Formula; Functional; Conduction band offset of In₀.₈₁₂₅Ga₀.₁₈₇₅As₀.₇₅P₀.₂₅ with respect to InP [eV]; Valence band offset of InP with respect to In₀.₈₁₂₅Ga₀.₁₈₇₅As₀.₇₅P₀.₂₅ [eV]; Theoretical energy gap of InP [eV]; Theoretical energy gap of In₀.₈₁₂₅Ga₀.₁₈₇₅As₀.₇₅P₀.₂₅ [eV]
InP/In0.8125Ga0.1875As0.75P0.25 on InP(001); HSE06 + spin-orbit coupling; -0.323; -0.394; 1.384; 0.668